Simulation summary

| formula | theory | remark | through-sheet diffusion barrier from where the atom lands [eV] |
|---|---|---|---|
| one Sb atom on free-standing graphene with a 555-777 divacancy | RPBE on r2SCAN+rVV10 geometries | not checked against measurements; assumes that the spin changes freely | 6.09 |
| one Pd atom on free-standing monolayer h-BN with a single B vacancy, at 2% biaxial tension | HSE06+rVV10 on r2SCAN+rVV10 geometries | not checked against measurements; leaving the opening costs more | 1.37 |